Simulation summary

formula; space group; system; functional; remark; result
interstitial H atom near the interface of a HfO2 layer on Si(001); -; 0.8 Å into the amorphous HfO2 from interface 2, the lower (001) face of Si against HfO2, bonded to 1 O at charge +1, bonded to 2 Hf at charge -1; TASK; "one site in one model; its depth differs with its charge; the same calculation in HSE06 missed its lab check"; transition level above valence band of Si (+1/-1) 0.75 eV
an In dangling bond (backed by two P and one O) with added F near the interface of Al2O3 on In-terminated InP(001); -; 0.3 Å into the InP from interface 2, the lower cation-terminated (001) face of InP against Al2O3; HSE06; "one site in one model; the defect moves or rebonds away from this site; the site was built around H, so may be tight; a lower structure may be missing; the passivant also bonds to other atoms; not checked against measurements"; "binding energy (positive if bound) relative to a free F atom (Fermi level at the VBM of InP) 3.83 eV; binding energy (positive if bound) relative to a free F atom (Fermi level at mid-gap of InP) 4.49 eV; binding energy (positive if bound) relative to a free F atom (Fermi level at the CBM of InP) 5.15 eV"
diamond-cubic Ge; Fd-3m; substitutional As adjacent to substitutional Bi, in its lowest form at each charge; r²SCAN; the pair may not be bound; "transition level above valence band (+2/0) 0.11 eV; pressure coefficient of the transition level's height above the valence band (+2/0) -14 meV/GPa; pressure coefficient of the transition level's depth below the conduction band (+2/0) 60 meV/GPa"
bilayer of GaSe-type Ga2SeTe (Se-Ga-Ga-Te from the bottom) on ZrSe2 in AbC BaaB stacking; -; sites lettered from the bottom, anions in capitals, strained to a common lattice; r²SCAN+rVV10; not checked against measurements; "energy relative to AbC AccA stacking 12.04 meV per unit cell; interlayer spacing between the facing atomic planes 3.238 Å; electrostatic potential step (vacuum above minus below) 312.5 mV; interlayer shear mode of rigid layers 11.6 cm-1; interlayer breathing mode of rigid layers 26.0 cm-1; electron transfer from the lower layer to the upper 0.59 ×10¹² cm⁻²"
amorphous InGaZnO4 surface carrying 6.9 × 10¹⁴ OH/cm²; -; gain peak (mostly the O-H stretch of OH bonded to Hf and In) in the infrared difference spectrum (after less before, reacting groups only, field normal to the surface, 20 cm-1 line width) of the step O-HfCl3* + H2O → O-HfCl2(OH)* + HCl (earlier: HfCl4 binds at O-H and loses Cl as HCl), 1.2 nm² cell; r²SCAN+rVV10; "such values missed their lab check in r2SCAN+rVV10; one small patch, and a learned potential made the glass; other bonds also changed, which the equation doesn't show; the product may have lower forms"; harmonic wavenumber 3757 cm-1
bare TiN(100); -; "Ti atom (in Cl3Ti; bonded to 3 Cl, and to N and Ti of the surface) of the adsorbed product of the step TiCl4 → TiCl3* + Cl*, coverage 0.86 per nm²"; r²SCAN ΔSCF on r²SCAN+rVV10 geometries; "its lab check passed, but had no case like this; not fully relaxed in its magnetic state; its calibration, in a metal, may not carry over; the product may have lower forms; may include a change of magnetic state; less sure for a transition metal in a compound"; core-level Ti 2p3/2 binding energy (from the Fermi level, calibrated to one measured line) 453.70 eV
an extra Ir atom in borosilicate glass with four B to 15 Si; -; charge 0, mean over cells' lowest sites; PBEsol on r²SCAN geometries; "not checked against measurements; the glass is a bond-switching model"; "solution energy (against bulk Ir) 5.29 eV; solution energy (against a free Ir atom) -3.08 eV"
WO2Cl2 adsorbate on a tetragonal WSi2(112) slab with Si termination and a pre-existing O adlayer of 12.1 atoms nm⁻²; -; 1.24 nm² cell; rev-vdW-DF2; "this method missed its lab check on clean surfaces; the surface itself rearranges; the layer rearranges into a higher form than its reference, and a lower one may exist; an adsorbed state may be short-lived; it may split as it lands; may include a further rebuilding of the surface"; "adsorption energy (negative if bound) -1.11 eV; change in adsorption energy from the clean surface (positive if weaker) 1.83 eV"
Co; P63/mmc; in uniaxial strain normal to (10-10), lateral lattice held; PBEsol; -; "strain energy (at 1.2% tensile strain) 1.9 meV/atom; strain energy (at 3% tensile strain) 11.3 meV/atom; strain energy (at 6% tensile strain) 41.7 meV/atom; strain energy (at 9% tensile strain) 86.6 meV/atom; strain energy (at 12% tensile strain) 142.4 meV/atom"
protonolysis reaction W(NH2)3Cl3(g) + NH3(g) → W(NH2)4Cl2(g) + HCl(g); -; -; CCSD(T)//ωB97X-D3(BJ) (ωB97X-V for some structures); "the same calculation in ωB97M-V missed its lab check on activation energies; its basis overbinds saddles with such heavy atoms, so the barrier is probably too low"; transition-state enthalpy at 298 K (relative to the separated reactants, singlet path, step 1 of 2) 20.2 kJ/mol
amorphous In-Ga-Zn-O (In:Ga:Zn = 3:2:1); -; "Ga atom (bonded to 5 O; 3.64 Å from the defect) at an O vacancy (charge 0; the missing O was bonded to 1 In and 2 Ga; nearest metals Ga at 1.5 Å, In at 1.9 Å, Ga at 2.2 Å, Ga at 3.4 Å and Ga at 3.5 Å)"; r²SCAN; "such values missed their lab check; a learned potential made the glass"; "quadrupole coupling C_Q of ⁷¹Ga 12.5 MHz; field-gradient asymmetry η 0.34"
amorphous In-Ga-O with In:Ga = 1:5; -; O atom (bonded to 1 In and 2 Ga at 1.86 to 2.13 Å), defect-free, quenched sample 8; r²SCAN; "such values missed their lab check; a learned potential made the glass"; "quadrupole coupling C_Q of ¹⁷O 3.81 MHz; field-gradient asymmetry η 0.38"
cubic O3Y2; Ia-3; Hf substituting for Y, charge 0, spin 1/2, on the Y site with 6 O at a mean 2.28 Å, about C1 symmetry, nucleus: O with 1 Hf at 2.06 Å and 3 Y at 2.30 to 2.37 Å, 2.37 Å from the atom with the most spin; PBEsol on HSE06 geometries; -; "isotropic ¹⁷O hyperfine coupling a -15.1 MHz; axial ¹⁷O hyperfine coupling b (A∥ = a + 2b) -2.24 MHz; quadrupole coupling eQVzz/h of ¹⁷O -0.96 MHz; net spin on the atom (in its Voronoi cell) 0.052 electrons"
gaseous Zr(NEt2); -; name: (diethylamido)zirconium; binary-encounter-Bethe (BEB) theory on G0W0 levels//ωB97X-D3(BJ); "not checked against measurements; a ground state's spin is unsure"; "total electron-impact ionization cross section at 8 eV 2.07 Å²; total electron-impact ionization cross section at 10 eV 3.88 Å²; total electron-impact ionization cross section at 12 eV 5.46 Å²; total electron-impact ionization cross section at 15 eV 7.93 Å²; total electron-impact ionization cross section at 20 eV 12.3 Å²; total electron-impact ionization cross section at 30 eV 17.7 Å²"
amorphous Ga-Zn-O with Ga:Zn = 2:1; -; "Zn atom (bonded to 4 O; 3.88 Å from the defect) at an O vacancy (charge 0; the missing O was bonded to 3 Ga; nearest metals Ga at 1.6 Å, Ga at 1.7 Å, Zn at 3.4 Å, Zn at 3.4 Å and Ga at 3.5 Å)"; r²SCAN; "such values missed their lab check; a learned potential made the glass; includes a lasting rearrangement of the glass"; "quadrupole coupling C_Q of ⁶⁷Zn 19.8 MHz; field-gradient asymmetry η 0.84"
bixbyite In2O3; -; C substituting for O adjacent to Ti substituting for In, charge +1, on the In site with 6 O at 2.13 to 2.23 Å, atom: O with 1 C at 1.53 Å, 1 Ti at 2.03 Å and 2 In at 2.40 to 2.42 Å, 1.5 Å from the defect; r²SCAN; -; "Bader charge of O (ground state) -1.15 e; change in the Bader charge of O (from the perfect crystal) 0.14 e"
Mg diffusion along a Σ9 symmetric tilt grain boundary in bcc Mo with (114) boundary plane and [1-10] tilt axis; -; -; PBEsol; "the same calculation in r2SCAN missed its lab check; may depend on the cell's width"; "activation energy including any defect formation (along [1-10]) 2.97 eV; activation energy in the easiest direction minus the bulk's -1.17 eV; activation energy in the easiest direction minus the bulk's, plus the segregation energy -2.24 eV"
Si3Ge (P-4m2) with a substitutional N concentration of 3.8×10²⁰/cm³ (1.04% of Si lattice sites); -; ordered alloy, periodic array of neutral dopants, site beside 4 Si, at the undoped r2SCAN lattice, site symmetry m, no spin-orbit coupling; r²SCAN; "not checked against measurements; another form is close in energy, and other methods may prefer it"; "band velocity relative to the undoped band's (corrected for the array's band folding, conduction band, at the level that one electron per dopant would reach) 0.93; spectral weight kept by the unfolded band (conduction band, at the level that one electron per dopant would reach) 90 %; share of the band on N (conduction band, at the level that one electron per dopant would reach) 0.4 %; share of the band on the replaced atom before doping (conduction band, at the level that one electron per dopant would reach) 0.3 %"
clean β-Si3N4(10-10) surface; -; "Cl atom (in Cl2Zr; bonded to Zr) of reacted ZrCl4 (split into Cl2Zr (on N and Si) and 2 × Cl (on Si)), coverage 0.76 per nm²"; HSE06 ΔSCF on r²SCAN+rVV10 geometries; "its lab check passed, but had no case like this; other products may be lower"; core-level Cl 2p3/2 binding energy (from the vacuum level of the adsorbate-free surface, calibrated to one measured line) 205.09 eV
the reaction MoF5(g) + 17/12 Si3H8(g) → MoSi2(s) + 1/4 SiF4(g) + 2 SiF2(g) + 17/3 H2(g); -; -; rev-vdW-DF2; this method missed its lab check, putting depositions too far uphill; "electronic reaction energy -4.89 eV; reaction free energy with each gas at 1 bar (200 °C) -7.91 eV; reaction free energy with each gas at 1 bar (300 °C) -8.47 eV; reaction free energy with each gas at 1 bar (400 °C) -9.03 eV"
polar orthorhombic (Pca21) HfO2 with Sc on 6.25% of the cation sites and compensating vacancies on 1.56% of the O sites; -; (001) film at +2% biaxial strain, one quasi-random Hf30Sc2O63 cell, uniform polarization reversal with the polar and spacer layers swapping roles; r²SCAN; "the same calculation in r2SCAN+rVV10 missed its lab check; real films switch at far lower fields"; "intrinsic coercive field from the path's steepest slope (forward) 37.7 MV/cm; intrinsic coercive field from the path's steepest slope (backward) 32.4 MV/cm"
cubic zinc-blende ZnO with Ga substituted on 12.5% of the cation sites and 6.25% of the cation sites left vacant for charge compensation; -; stress-free, one quasi-random Zn39Ga6O48 cell; r²SCAN+rVV10; not checked against measurements; energy relative to the wurtzite phase 26.2 meV per formula unit
Al2MgO4 spinel; Fd-3m; P substituting for Mg; r²SCAN; -; "unpaired electrons (charge +3) 0.0; unpaired electrons (charge +1) 0.0; unpaired electrons (charge 0) 1; unpaired electrons (charge -1) 0.0; local moment on the P atom (charge 0, in its PAW sphere) 0.38 μB"
Ti(CH3CH(CH3)O)4 adsorbed on Si-terminated C54-TiSi2(111); -; -; detailed balance with unit sticking on optB88-vdW//rev-vdW-DF2; the same calculation in rev-vdW-DF2 missed its lab check on binding energies; "log10 of the desorption rate constant in s⁻¹ (200 °C) -1.3; log10 of the desorption rate constant in s⁻¹ (300 °C) 2.5; log10 of the desorption rate constant in s⁻¹ (400 °C) 5.2"